[harmonic transition-state theory on rev-vdW-DF2] loss of one H atom from adsorbed NH3 to the Mo(110) surface, leaving NH2* and H*, at a C6H6 precoverage of 1.7 per nm², periodic surface cell of 1.75 square nanometres (remark: this method missed its lab check on clean surfaces' barriers): log10 of the forward rate constant in s⁻¹ at 200 °C = 7.0, log10 of the forward rate constant in s⁻¹ at 300 °C = 7.9, log10 of the forward rate constant in s⁻¹ at 400 °C = 8.6, log10 of the reverse rate coefficient in s⁻¹ per surface site at 300 °C, for unit coverages of the reacting species = -1.2
[transition-state theory on optB88-vdW//r2SCAN+rVV10] amorphous SiO2 with 4.1 OH per nm², reaction O-H* + HfCl4 → O-HfCl3* + HCl at a full inhibitor layer of benzotriazole (bound by benzotriazole + OH* → C6H4N3* + H2O; 2.1 per nm²), less one molecule per cell,, 1.45 nm² cell, gas at 10 Pa (remark: not checked against measurements; one patch of a glass that a learned potential made; the reference layer relaxed to a lower form; the slab has a lower form; with estimated vibrations): lg(r_net / s⁻¹) per site, competing pathways excluded, T = 150 °C = -1.0, lg(r_net / s⁻¹) per site, competing pathways excluded, T = 250 °C = 1.5, lg(r_net / s⁻¹) per site, competing pathways excluded, T = 350 °C = 1.6
[PBEsol + Boltzmann transport with a constant mean free path] A15 Mo3Pt (Pm-3n), r2SCAN structure (remark: not checked against measurements; the lattice has imaginary phonons at 295 K in one or more functionals): transverse orbital magnetoresistance Δρ/ρ at Bλ = 100 T nm (averaged over three axes) = 4.2 %, transverse orbital magnetoresistance Δρ/ρ at Bλ = 1000 T nm (averaged over three axes) = 73 %, ordinary (orbital) longitudinal magnetoresistance averaged over three axes at a field–mean-free-path product of 100 T nm = 1.5 %, ordinary (orbital) longitudinal magnetoresistance averaged over three axes at a field–mean-free-path product of 1000 T nm = 19 %
[r2SCAN+rVV10] Mg adatom on Ru(0001) (remark: the program warned about an electronic state): shortest distance to an Ru atom at the transition state of the lowest-barrier hop = 2.59 angstrom, elevation above the unadsorbed surface's outermost atom at the activated state of the easiest hop = 2.15 angstrom, Bader charge at the saddle point for the most favorable hop = 1.21 e, absolute Hirshfeld spin moment of the adatom at the saddle point of the easiest hop = 0.00 μB
[DFT (r2SCAN)] InGaZnO4 in the amorphous phase, Ga atom (bonded to 4 O; 3.01 Å from the defect) at an O vacancy (charge +2; the missing O was bonded to 2 In and 1 Ga; nearest metals In at 2.3 Å, In at 2.5 Å, Ga at 3.0 Å, In at 3.2 Å and Ga at 3.4 Å) (remark: such values missed their lab check; a learned potential made the glass): ⁷¹Ga quadrupole coupling C_Q (eQV_zz/h) = 27.6 MHz, EFG asymmetry parameter η = 0.35
[ωB97M-V//ωB97X-D3(BJ)] reaction W(NH2)3⁺(g) → W(NH2)2⁺(g) + NH2(g) (remark: not checked against measurements; a ground state's spin is unsure): dissociation energy (T = 0 K) = 4.41 eV
[ωB97M-V//ωB97X-D3(BJ)] gaseous ZnMe2(SMe2), name: (dimethyl sulfide)dimethylzinc (remark: not checked against measurements): VIE = 8.73 eV, adiabatic ionization potential = 7.75 eV
[PBE0-D3(BJ)//ωB97X-D3(BJ)] the gas-phase reaction HN(CH3)2 + cyclo[CH2SiH2CH2SiH2] → CH3N(CH3)SiH2CH2SiH2CH3, second reactant: a molecular model of a carbosilane ring of two Si; surface modeled: a low-k organosilicate (remark: not checked against measurements): Δ‡H at 298 K (singlet PES, referenced to separated reactants) = 89.8 kJ mol⁻¹
[r2SCAN-D4//ωB97X-D3(BJ)] dissociation of SeOF into SeO and F in the gas phase (remark: not checked against measurements): D_0 = 3.45 eV
[HSE06-D3(BJ)//r2SCAN+rVV10 with a ωB97M-V cluster correction] otherwise H-covered Si(001) with a (2×1) reconstruction, reaction BCl3(g) → BCl2* + Cl* (dissociative adsorption) at the two atoms of one dimer (bare Si and bare Si), 2.36 nm² simulation cell (remark: not checked against measurements): E(product) − E(separated reactants) = -2.59 eV
[ωB97M-V//PBE0-D3(BJ)] the gas-phase reaction In(allyl)Me2 → InMe2 + allyl (remark: not checked against measurements): bond dissociation enthalpy at 298 K = 205.3 kJ mol⁻¹, ΔG (298 K, 1 bar) = 158 kJ mol⁻¹, ΔG (500 K, 1 bar) = 123 kJ mol⁻¹, ΔG (700 K, 1 bar) = 89 kJ mol⁻¹
[RPBE//r2SCAN+rVV10] fluorinated monoclinic ZrO2(-111), with 18.0 F per nm², ligand transfer F* + SiCl2(CH3)2 → Cl* + SiFCl(CH3)2, which hands Cl to a top Zr atom (originally bonded to 5 F and 3 O), 1.33 nm² cell (remark: not checked against measurements; the product has a lower form; the starting site has a lower form; the surface is metastable, as it has a lower form): overall reaction energy, separated reactants to separated products = 1.11 eV, energy of the desorbed gaseous product relative to its adsorbed state = 0.12 eV
[r2SCAN+rVV10] OSG (SiCOH) with one methyl group per three Si atoms (modeled as Si30C10O55H30), one NH3 molecule, at the minimum-energy site of one simulation cell, centre 2.8 Å from the closest atom of the guest-free glass, closest contact H···O = 2.44 Å (remark: not checked against measurements; the glass is a bond-switching model): solution energy (relative to the free gas, negative if bound) = -0.44 eV, change in zero-point energy on dissolution = 0.05 eV
[rev-vdW-DF2//r2SCAN+rVV10] initially bare Al(111), after adsorbing 14.5 N per nm², removal of one surface atom as Al(g), 0.83 nm² cell (remark: not checked against measurements; a rebuilt layer, which a real surface needn't reach; an upper bound): minimum removal energy over the sites sampled, any ligands coming from the surface = 4.33 eV
[DFT (r2SCAN)] HfZrO4 (Pc), Rh on Hf's site, an ordered alloy, in its lowest form at each charge (remark: not checked against measurements): relaxation volume ΔV_rel of the -1 charge state, Fermi energy at the valence band edge = 1.4 Å³, Ω_rel for q = -1 with E_F at the conduction-band minimum = -0.7 Å³, rate of change of the formation energy with equibiaxial tensile strain in (001), charge -1, Fermi level at the top of the valence band = -4 meV/%, formation energy strain slope, uniaxial tension ∥ [100], q = -1, E_F − E_VBM = 0 = 2 meV/%
[DFT (r2SCAN)] copper dialuminide (I4/mcm), vacancy-mediated ruthenium diffusion, substituting for Al, as a complex with a vacant Al site: QTAIM charge of Ru in the ground-state configuration = -1.76 e, local magnetic moment on Ru in the most stable configuration = 0.0 μB, defect relaxation volume in the ground state = -8.8 Å³, d_min(Ru-Al) in the lowest-energy configuration = 2.45 angstrom, d_min(Ru-Cu) in the lowest-energy configuration = 2.71 angstrom
[HSE06 on r2SCAN geometries] amorphous mixed oxide of indium, gallium and zinc in the atomic proportions 3:1:2, In atom (bonded to 5 O at 2.05 to 2.32 Å), pristine, quenched model 1 (remark: such values missed their lab check, which had only other elements; a learned potential made the glass): ¹¹⁵In C_Q = -456 MHz
[DFT (r2SCAN)] Lu-doped wurtzite GaN with Lu on 33.3% of cation sites, (0001) layer biaxially strained by 0%, one Ga32Lu16N48 quasirandom cell, no configurational averaging (remark: not checked against measurements): thickness coupling coefficient kt² = 9.7 %
[HSE06 ΔSCF on r2SCAN geometries] amorphous mixed oxide of indium, gallium and zinc in the atomic proportions 1:1:4, Ga atom (neighbours O at 1.83, 1.84 and 1.84 Å; H at 1.65 Å; nearest metal Zn at 2.88 Å; 1.65 Å from the defect) at an O vacancy holding one H (charge -1; as H on metal; the missing O was bonded to 1 Ga and 2 Zn; nearest metals Ga at 1.9 Å, Zn at 2.0 Å, Zn at 2.5 Å, Zn at 3.5 Å and Zn at 3.6 Å) (remark: not checked against measurements; a learned potential made the glass; metals trap two of the electrons, and in HSE06 such forms are almost never as stable as charge +1; includes a lasting rearrangement of the glass; without the cell's charged background, about 0.2 eV higher per unit of positive charge): ΔBE(Ga 2p) relative to the Ga mean in the defect-free film = 0.16 eV
[hybrid DFT (HSE06)] O vacancy near the interface of monoclinic HfO2 with its (001) face on amorphous SiO2, 2.6 Å into the monoclinic HfO2 layer from interface 2, 4-fold coordinated by Hf (remark: one site in one model): net spin magnetic moment in charge state 0 = 0.00 μB, nearest Hf–Hf spacing across the vacancy for q = 0 = 3.32 angstrom
[DFT (LDA)] Al-doped rutile TiO2 with 2 Al replacing Ti and 1 O vacancy per 16 formula units, lowest-energy configuration found, (110) film strained 50% of the way to the SnO2 lattice, space group Cm, ideal rutile axes with a ≤ b (remark: not checked against measurements; the rutile cell can't hold a distortion that may lower it; for one orientation of the dopants): cell parameter a = 4.531 angstrom, lattice parameter b = 4.531 angstrom, cell length c = 3.052 angstrom, V_f.u. = 31.31 Å³, max. cell-angle deviation from 90° = 1.5 deg
[B2GP-PLYP-D3(BJ)//ωB97X-D3(BJ)] gas-phase ion-pair formation e⁻ + B(allyl)Cl2 → B(allyl)Cl⁺ + Cl⁻ + e⁻ (remark: not checked against measurements): thermochemical threshold E_th(0 K) = 8.23 eV
[hybrid DFT (HSE06)] V_O in the a-SiO2/Ru(0001) stack (two Ru(0001) electrodes, O excess of 1.1 nm⁻²), site in the amorphous SiO2 film with 2 Si bonds, 8.0 Å from the electrode's outermost plane at interface 2, 10.5×10¹³ cm⁻² (remark: one site in one model; run without spin; not checked against measurements): defect formation energy for electrons exchanged with the electrode Fermi level, with respect to O2 molecules = 5.63 eV, energy change on transferring O from this site to an interstitial site within the gate metal (negative if favorable) = 6.79 eV, energy cost of taking O from this site to the nearer interface (negative = energy gain) = 2.77 eV
[DFT-PBEsol] Ni substituting for W at the Σ9 (114)[1-10] symmetric tilt grain boundary in bcc W, uniaxial tensile strain along the GB normal at 0 K with fixed transverse dimensions, one nickel atom per 0.21 nm² of GB, bicrystal of 34 sites, 4.5 Å wide at its narrowest, 13 Å between GBs (remark: not checked against measurements; usually a few % past an instability): ideal tensile strength σ_max (peak normal stress) = 31.8 GPa